Sc-Ti-Ni-Al compound ScTiNi₄Al₂ in No. 123
functional: PET-OMat-S (machine-learned potential)
volume: 13.3 Å³ per atom

K2TiBr4I2 in C2/m
functional: rev-vdW-DF2
remark: doubtful
electron effective mass: 2.04 electron masses

potassium sodium lithium telluride K₂NaLiTe₂ in No. 115
functional: GGA-PBEsol
remark: doubtful
hole mass (harmonic mean over directions): 0.652 m_e

ZnO2 in Pa-3, (001) surface, 4.9 Å film
functional: r²SCAN
ionization energy: 5.59 eV

Sc₆As₅Se in No. 12
functional: HSE
density of states within about 0.4 eV of the Fermi level: 0.159 states/eV per atom

cadmium tin oxide CdSn₇O₈ in No. 38, neutral tin monovacancy (site 5 of 5), 32-atom host supercell
functional: HSE06+D3(BJ)
calculated widest gap near the Fermi level: 0.372 eV
calculated gap between filled and empty levels: 0.000 eV

lanthanum cobalt copper oxide La₂CoCuO₆ in No. 148, neutral lanthanum antisite on the cobalt site, 40-site supercell, all Δμ = 0 relative to the elemental phases
functional: r²SCAN
remark: doubtful: the cells may be in different spin or electronic states, so their differences needn't come from the stated change
formation energy: -1.92 eV

ZrTaN3 in Pnma, (001) surface, 12.0 Å film
functional: HLE17
ionization energy: 6.15 eV

hafnium zirconium niobium nitride Hf₂ZrNbN₃ in No. 160, (112̄0) slab, film 6.3 angstroms in thickness
functional: DFT-LDA
density of states within about 0.2 eV of the Fermi level: 0.611 states/eV per atom

lanthanum scandium tantalum oxide La₂ScTaO₇ in No. 74, cadmium-on-scandium substitution, 1 out of 4
functional: HSE
calculated widest gap near the Fermi level: 3.805 eV
calculated gap between filled and empty levels: 0.795 eV
net spin moment of the cell: 1 μB
largest spin moment on one atom: 0.306 μB

Ru-Co-Ni compound Ru₂CoNi in No. 187, (112̄0) slab, film 5.2 angstroms in thickness
functional: GGA-PBEsol
work function: 4.50 eV

zirconium platinum selenide ZrPtSe₄ in No. 12, two-dimensional structure, 1 ML
functional: rVV10
electron affinity: 4.76 eV

FrCdI3 in C2/m, (110) surface, 17.4 Å film
functional: GGA-PBEsol
electron affinity: 3.11 eV

Hf₁₀ZrTiSn₄Ge₂ in No. 44
functional: DFT-LDA
density of states within about 0.4 eV of the Fermi level: 0.539 states/eV per atom

hafnium ruthenium silicide HfRu₂Si₂ in No. 139, gallium-on-silicon substitution, 1 out of 10
functional: HSE
density of states within about 0.4 eV of the Fermi level: 0.270 states/eV per atom

Mg14InGa in P4/mmm, Al substituting for Ga, 1 in 4
functional: BEEF-vdW
remark: doubtful
density of states within about 0.4 eV of the Fermi level: 0.386 states/eV per atom